Calculated properties

r2SCAN+SOC + Boltzmann transport with a constant mean free path gives hexagonal LuPdAl in P-62m (r2SCAN structure) (remark: the same calculation in r2SCAN missed its lab check; so anisotropic that a polycrystal's value can lie far from the mean) an apparent carrier conc. n_Hall at 295 K (from magnitude of avg. RH) of 9.00 ×10²² cm⁻³ and a μH/λ at 295 K (mean free path λ in nm) of 0.556 cm2/V·s.
LDA on r2SCAN+rVV10 geometries predicts that a short-circuited metal-insulator-metal stack of hexagonal wurtzite AlN(0001) with MoO2-terminated SrMoO3(001) on both sides (8 cation planes thick, cubic perovskite SrMoO3 strained to fit the film, single domain) (remark: not checked against measurements; an electrode reconstructed; an interface reacted; sensitive to spin) has an out-of-plane electric field in the film (negative when opposite to the polarization) of -6.9 MV/cm.
B2GP-PLYP-D3(BJ)//ωB97X-D3(BJ) predicts that dissociative ionization of gaseous IrCl2Br into IrClBr + Cl⁺ + 2 e⁻ by electron impact (remark: not checked against measurements) has a thermochemical threshold at 0 K of 15.48 eV.
ωB97M-V//r2SCAN+rVV10 gives an inhibitor layer of iodoethane (bound by EtI + H* → C2H5* + HI) on NH2/NH-terminated amorphous Si3N4 (4.3 NH2/nm², 4.3 NH/nm²) (1.16 nm² cell) (remark: r2SCAN+rVV10 missed its lab check on layers' densities and losses; one patch of a glass that a learned potential made; the full layer is unfavourable at 200 °C and 100 Pa; the slab has a lower form; this layer may not form) a saturation density of molecules, until sites are exhausted or further molecules bind over 0.5 eV more weakly than the first of 5.2 molecules per nm².
ωB97M-V//ωB97X-D3(BJ) predicts that gas-phase NH2⁺ formation via e⁻ + In(NH2)2 → In(NH2) + NH2⁺ + 2e⁻ (remark: not checked against measurements) has a thermochemical threshold at 0 K of 12.31 eV.
vdW-DF2 predicts that the SiH3(NMe2)/Rh(111) adsorption system with no coadsorbates (coverage 1.01 per nm², reacted: split into SiC2H6N (on Rh) and 3 × H (on Rh), 3 Si-H bonds opened) (remark: the same calculation in r2SCAN+rVV10 missed its lab check) has a reactive adsorption energy from the gas (negative if exothermic) of -2.40 eV.
rev-vdW-DF2 gives the surface reaction CH3CH(CH3)CH3_ads → CH3C(CH3)CH3_ads + H_ads on single-crystal Ru(10-11) (remark: not checked against measurements) a ΔEr (each adsorbed species calculated separately) of -0.10 eV.
r²SCAN predicts that the Σ15 (5-12)[11-2] symmetric tilt grain boundary in bcc Mo (remark: not checked against measurements) has a separation work of 4.52 J m-2.
PBE0-D3(BJ) on r2SCAN+rVV10 geometries gives the reaction Si-N + H2S → Si-SH + H-N of one molecule with one Si-N bond in amorphous hydrogenated silicon carbonitride (a-SiCN:H) containing 39 at.% hydrogen (Si36N22C28H54 model) (at one 1.79 Å bond picked for a low product, with the attacked Si bonded to 4 N, and the leaving N to 3 Si at angles of 112° and 127° to the bond) (remark: the glass is a bond-switching model) a calculated Eg (Γ point, unreacted cell without the molecule) of 5.46 eV, a calculated Eg (supercell, Γ, pre-reaction complex) of 5.47 eV, a calculated gamma-point energy gap of the simulation cell at the TS geometry of 5.38 eV and a calculated band gap Eg of the simulation cell (Γ point, product) of 5.48 eV.
r²SCAN gives a Zn atom (neighbours O at 1.89, 2.01, 2.02, 2.07 and 2.41 Å; nearest metal Zn at 2.72 Å; 4.25 Å from the defect) at an O vacancy (charge +1; the missing O was bonded to 2 Ga and 1 Zn; nearest metals Ga at 1.6 Å, Zn at 2.6 Å, Ga at 2.7 Å, Ga at 2.9 Å and Ga at 3.1 Å) in In-Ga-Zn oxide (amorphous, 1:2:1 metal atomic ratio) (remark: a learned potential made the glass; this form is never the stable one in HSE06) an integrated s spin density within the atom's PAW sphere of 0.002 electrons, a p contribution to the atom's net spin in its projector augmented-wave (PAW) sphere of 0.001 electrons and a spin-up minus spin-down d occupation in the atom's PAW sphere of 0.001 electrons.
ωB97M-V without VV10//ωB97X-D3(BJ) gives gaseous SCl2 (name: sulfur dichloride) (remark: not checked against measurements) an α_iso (static, electronic) of 7.68 Å^3.
DD-r2SCAN gives silver incorporated on the gallium sublattice in beta-Ga2O3 (on the Ga site with 6 O neighbours at a mean 2.00 Å, net spin 1 μB at charge -1 and 0 μB at charge -2) (remark: such values missed their lab check) a reorganization energy in charge state -1, from the optimized geometry of charge state -2 of 1.35 eV, a Huang–Rhys factor in charge state -1, starting from the geometry of charge state -2 of 41, a 1D effective phonon energy ħΩ, charge -1, -1/-2 CCD of 28 meV, a reorganization energy in charge state -2, from the optimized geometry of charge state -1 of 1.35 eV, a Huang–Rhys factor in charge state -2, starting from the geometry of charge state -1 of 45 and a 1D effective phonon energy ħΩ, charge -2, -1/-2 CCD of 25 meV.
PBEsol on r2SCAN geometries gives Ti on Al's site at the intrinsic stacking fault on (111) in AlAs in F-43m (charge +1) (remark: not checked against measurements) a dopant segregation energy at the site closest to the fault plane, taken from the side of the polar fault with the lower dopant energy, negative values meaning segregation is favored of -0.019 eV.
ωB97M-V//ωB97X-D3(BJ) predicts that the vapor-phase elimination of atomic I from GaCl2I to give GaCl2 (remark: not checked against measurements) has a bond dissociation energy at 0 K of 2.81 eV.
RPBE on rescaled r2SCAN geometries predicts that an unsupported nanowire of diameter 0.43 nm with its axis along [110], made of cubic W in Im-3m (4 atoms per repeat, 300 K, current along the wire) (remark: not checked against measurements) has a conductance in the ballistic limit of 3.00 G₀, a ballistic conductance normalised to cross-sectional area of 1.61 ×10¹⁵ S/m², a ballistic conductance per area normalized to the bulk value of 1.96 and a (σ/τ)/(σ/τ)_bulk at equal constant τ of 1.36.
ωB97M-V//ωB97X-D3(BJ) gives the gas-phase dissociative electron attachment e⁻ + InMe2(dmae) → InMe2 + dmae⁻ (dmae: 2-dimethylaminoethoxo) (remark: not checked against measurements) a thermochemical threshold at 0 K of 2.34 eV.